DFT results

NbV2Al [I4/mmm] | HSE03 | computed E_gap: 0.0 eV
rhombohedral MgCr2SnO6 [R3, #146] | MACE-MPA-0 (machine-learned potential) | B0: 183 GPa
rhombohedral Ge4TeSe3 [R3m, #160] | DFT (PBEsol) | formation enthalpy: -0.2 eV atom⁻¹
trigonal MgBe2N2 [P-3m1, #164] | PBE0-1/3 | computed direct gap Eg,dir: 8.048 eV
tetragonal NbWV2Ge2 [P4mm, #99] | DFT (r2SCAN) | V/N: 15 Å³/atom
cubic Sc2CdIn [Fm-3m, #225] | HISS | density of states N(E) averaged over approximately EF ± 0.2 eV: 0.558 states/eV per atom | average Fermi velocity: 4.237 10⁵ m/s
ZnMnP [P4/nmm] | hybrid DFT (HSE06) (remark: doubtful: it relaxed to a cell whose proportions differ from the given one's by over 8%) | lowest optical phonon frequency at Γ (imaginary shown as negative): 61.41 cm^-1
trigonal SnGe7 [P3m1, #156] | GFN1-xTB (tight binding) | V/N: 25 Å³/atom
monoclinic Ag10InSn [C2/m, #12] | HISS | computed E_gap: 0.0 eV
triclinic Tl3Ga3SeS2Te3 [P1, #1], at 1 GPa | r2SCAN+D3(BJ) (remark: without LO-TO splitting) | highest Γ-point phonon frequency: 338 cm^-1
Zr2O [P-3m1] | MS2 | density of states N(E) averaged over approximately EF ± 0.2 eV: 0.305 states/eV per atom | average Fermi velocity: 5.347 10⁵ m/s
monoclinic Mg5S2SeTe2 [Cm, #8] | PBEsol+D3(BJ) | formation enthalpy: -1.1 eV atom⁻¹
rhombohedral Al5As3Bi2 [R3m, #160], on the lattice of Al5As3Sb2 | PBE0 | computed direct gap Eg,dir: 1.332 eV
orthorhombic Sc2Fe2Al [Immm, #71] | DFT (PBEsol) | B0: 117 GPa
OsTlCl6 [R-3m] | hybrid DFT (HSE06) | V/N: 30 Å³/atom
monoclinic Nb8Ni3Ru [C2/m, #12] | DFT (PBEsol) (remark: doubtful: the cell and its end members may not have kept one structure) | excess enthalpy over a mechanical mixture of I4/mmm Nb2Ru and I4/mmm Nb2Ni: 39.75 meV per atom